Al3P2As [Imm2, No. 44] (under 1 GPa pressure) was studied in r2SCAN, where its longest Al bond length in the first coordination shell equals 2.442 Å and its volumetric change equals -1.129 %.

CdInAlSe3Te [P1, No. 1] (+2.4% [100] uniaxial strain) was studied in r2SCAN, where its longest Al bond length in the first coordination shell equals 2.632 Å and its average lateral strain equals -0.826 %.